SnIn₂AgBa [I4mm, #107]
functional: r2SCAN, from the optical spectrum
plasma energy of the free electrons: 3.69 eV

Zn₁₀Pd₃ [Cm, #8]
functional: r2SCAN, from the optical spectrum
plasma energy of the free electrons: 4.92 eV

Bi₂Au₆Ca [P3m1, #156]
functional: r2SCAN+rVV10, from the optical spectrum
plasma energy of the free electrons: 2.23 eV

Zr₃S [Cmcm, #63], wavelength: 633, thickness: 10
functional: PBEsol, from the optical spectrum
plasma energy of the free electrons: 2.72 eV